Calculated properties

SnWO5 (Pmc21), (100)-plane biaxial strain: +1.6% by DFT (PBE) → strain energy -0.108 meV atom⁻¹, average in-plane stress (tensile positive) 0.295 GPa
KY2CuS4 (Cmcm), (001)-plane biaxial strain: -0.5% by PET-OMAD-S+D3(BJ) (machine-learned potential) → strain energy 0.396 meV atom⁻¹, average in-plane stress (tensile positive) -0.617 GPa
Sc2InN3 (Immm), (001)-plane biaxial strain: +1.2% by RPBE → strain energy 4.147 meV atom⁻¹, average in-plane stress (tensile positive) 4.420 GPa
WRuN (P4/nmm), +2.4% uniaxial strain parallel to [100] by DFT (PBEsol) (remark: doubtful) → strain energy 9.866 meV atom⁻¹